First-principles data

Buckingham (force field) run on rutile O₂Ti finished: structural energy difference relative to the Pnma form = -343.9 meV/atom
GGA-PBEsol run on Ge₄Ru₃Si (space group P3m1) finished: V/N = 17.5 Å³/atom
rev-vdW-DF2 run on As₂Ge₂Te₅ (space group P3̄m1), ε_[112̄0] = +0.75%, uniaxial finished: V/N = 27.7 Å³/atom
GGA-PBEsol run on ordered CoGe₀.₄Si₀.₆ (space group C2/m) finished: E_f = -0.35 eV per atom
WC run on Sn6O (space group P-31m) finished: E_f = -0.18 eV per atom
PET-OMat-S (machine-learned potential) run on AuGaS2 (space group P-3m1) finished: C11 = 72.38 GPa, C12 = 98.94 GPa, C13 = 62.57 GPa, C33 = 125.0 GPa, C44 = -90.83 GPa
revPBE run on PtRu₅ (space group P3̄m1) finished: D(E) averaged from about 0.2 eV below to about 0.2 eV above EF = 1.028 states/eV per atom
optB86b-vdW run on AlNbO4 (space group P-4m2) finished: calculated direct band gap = 2.199 eV
MACE-MPA-0 (machine-learned potential) run on Al₁₀CoMo (space group R3̄), uniaxial ε_[11̄00] = -1.5%, ε⊥ = 0 finished: energy relative to the unstrained structure = 1.934 meV/atom, axial stress under uniaxial loading (tensile positive) = -2.890 GPa
WC run on L12 AuFe₃ finished: D(E) averaged from about 0.2 eV below to about 0.2 eV above EF = 0.995 states/eV per atom, avg. Fermi velocity vF = 3.449 10⁵ m/s, spin polarization near EF = -73.21 %, VRH shear modulus G = 54.20 GPa, VRH-averaged elastic modulus E = 148.4 GPa, C11 = 216.5 GPa
HSE06 run on AlO₆Pb₂Ta (space group Pmm2) finished: calculated direct band gap = 2.570 eV
GLLB-SC run on Ca2OF2 (space group Cmmm), at 4.5 GPa finished: calculated direct band gap = 7.126 eV
GGA-PBEsol run on GaLuO3 (space group R-3) (remark: doubtful) finished: unit cell dimension c = 14.21 Å, ⟨dNN⟩ (Lu site, 6-fold coordination) = 2.222 Å
rSCAN run on AgF₄Sc (space group R3̄m) (remark: doubtful) finished: hole effective mass (harmonic mean over directions) = 5.106 m₀
GGA-PBEsol run on tetragonal O₃PbTi (space group P4mm), 2.5 GPa finished: static dielectric constant ε0 = 151.8; vs lab value: O3PbTi (P4mm) at ambient pressure: static permittivity = 190 (298 K)
r²SCAN run on Mg₂MnNb₂O₈ (space group C2/c) finished: total magnetic moment per atom = 0.00 μB per atom
PET-OMat-S (machine-learned potential) run on MoO₅W (space group I4mm) finished: lowest ω_opt(Γ) (< 0 if imaginary) = -36.25 1/cm
r²SCAN run on Bi₃SbSe₃Te₃ (space group Cm), biaxially strained by +2% in the (001) plane finished: a-axis lattice constant = 21.50 Å, lattice parameter b = 4.342 Å, unit cell dimension c = 7.303 Å, density = 6.750 g cm⁻³, ⟨dNN⟩ = 2.945 Å, shortest bond length from Se to its first coordination sphere = 2.839 Å
GGA-PBEsol run on ordered Mg₀.₂₅Zn₀.₇₅O (space group P3m1), biaxially strained by -1.2% in the (0001) plane (remark: doubtful) finished: mean electronic dielectric constant ε∞ = 4.509, directionally averaged long-wavelength refractive index = 2.123
GGA-PBE run on CdF₂, 2D sheet, +3% equibiaxial in-plane strain finished: ⟨dNN⟩ = 2.306 Å, height difference Δz between the highest and lowest atoms = 1.854 Å, shortest bond length from Cd to its first coordination sphere = 2.306 Å, maximum first-shell Cd–neighbour separation r_max = 2.306 Å
r²SCAN run on Bi₂O₂Se (space group I4/mmm), keeping the Y₂O₂Se lattice finished: calculated Eg = 1.08 eV
rigid-ion Morse (force field) run on rutile SnO2 (space group P42/mnm), +2% uniaxial strain along [100] finished: energy relative to the unstrained structure = 2.667 meV/atom, axial stress under uniaxial loading (tensile positive) = 3.618 GPa
MACE-MPA-0 (machine-learned potential) run on Sr2RuPbO6 (space group I4/m) (remark: without LO-TO splitting) finished: highest phonon wavenumber at q = 0 (without LO–TO splitting) = 470 1/cm
r2SCAN0 run on LiNaOS (space group P3m1) finished: calculated direct band gap = 2.399 eV
WC run on MoNb₂Ru₉ (space group P4/mmm), 2 GPa finished: D(E) averaged from about 0.4 eV below to about 0.4 eV above EF = 1.030 states/eV per atom
PET-OMat-S (machine-learned potential) run on NiCuAl2 (space group P4/mmm), +2% uniaxial strain along [001] finished: energy relative to the unstrained structure = 0.865 meV/atom, axial stress under uniaxial loading (tensile positive) = 1.059 GPa
r²SCAN run on ordered MnP₀.₅As₀.₅ (space group P6̄m2) finished: calculated Eg = 0.00 eV
GGA-PBEsol run on TiNbO4 (space group I-4m2), +2.4% biaxial strain in the (001) plane finished: V/N = 12.2 Å³/atom
PBE0 run on HfMg₄O₈Si (space group F4̄3m) finished: calculated Eg = 6.83 eV
MACE-MPA-0 (machine-learned potential) run on ordered Hf₀.₂₅Zr₀.₂₅Ti₀.₅O₂ (space group Pmm2), under +4.5% shear between [001] and [010] finished: energy relative to the unstrained structure = 2.100 meV/atom, shear stress τ = 1.302 GPa
PBE+U run on NiO₈Si₂Sr₃ (space group C2/c) finished: V/N = 13.1 Å³/atom
LDA run on CoFe₃NiPt (space group P3m1), biaxially strained by -2.25% in the (0001) plane, cell otherwise fixed finished: ⟨dNN⟩ = 2.326 Å, shortest bond length from Pt to its first coordination sphere = 2.482 Å, maximum first-shell Pt–neighbour separation r_max = 2.694 Å